Calculated properties

TaNb2C3 (No. 71) / r2SCAN / longest center-to-vertex distance in the Nb coordination polyhedron 2.250 Å
ScTaC2 (No. 166) / PBEsol / lowest q = 0 optical phonon frequency ν_opt (minus sign if imaginary) 192.0 cm^-1